Computed values

Within HSE06 hybrid DFT, H in an interstitial position neighboring a Mg atom occupying a Zr lattice site in m-ZrO2 (charge 0, spin 1/2, about C1 symmetry, nucleus: Zr with 7 O at 2.08 to 2.19 Å, 2.08 Å from the atom with the most spin) (remark: this charge is never the stable one) is found to have a CQ(⁹¹Zr) of -37.1 MHz, an EFG asymmetry parameter η of 0.44, a Voronoi spin population of the atom of -0.019 electrons, an integrated s spin density inside the atomic PAW sphere of -0.003 electrons, an atomic p spin population ρp (PAW sphere) of -0.001 electrons and a Nd↑ − Nd↓ in the atom's PAW sphere of -0.015 electrons.